Calculated properties

Q: What does LDA give for BaTiWO6 (P312)?
A: The ε∞ (isotropic average) is 4.545, the isotropically averaged refractive index n(λ → ∞) is 2.132 and the Δn (ne − no) is -0.362.

Q: What does r2SCAN give for gallium antimonide (Fm-3m)?
A: The crystal density is 6.727 g/cc, the average nearest-neighbor distance ⟨dNN⟩ is 2.870 angstrom, the lattice parameter a is 5.740 angstrom and the average Sb-site bond length (6 nearest neighbors) is 2.870 angstrom.
When GaSb (zincblende, F-43m) is measured, the density is 5.62 g/cm³.